HSE06 gives a silicon vacancy close to the interface between a SiO$_{2}$ overlayer and 4H-SiC(1$\bar{1}$00) (1.0 Å into the 4H-SiC from interface 1, at a site bonded to 3 C + 1 O) (remark: one site in one model; includes a wider rearrangement of the stack; its rebonding leaves an atom further out short of a bond; not converged with the cell's size; this method missed its lab check) a Hubbard U of the defect level, U_eff, with q = -3 as the middle charge state of -0.29 eV.